Task: estimate the r2SCAN molecular dynamics result for the recoil ejection of AlF from the surface of reconstructed F-terminated a-Al2O3 surface (AlF with its shared ligands kicked outward normal to the surface, its Al bonded to 3 surface O atoms and its F atoms making 1 bonds to surface Al, Al 2.74 Å under the uppermost atom, 1.11 nm², 0 K) (remark: not checked against measurements; a learned potential made the glass).
Answer: outward kinetic energy left to the AlFO once it has escaped (estimated after a recoil of 20.1 eV) 0.19 eV, outward kinetic energy left to the AlFO once it has escaped (estimated after a recoil of 21.21 eV) 1.69 eV and outward kinetic energy left to the AlFO once it has escaped (estimated after a recoil of 23.54 eV) 4.28 eV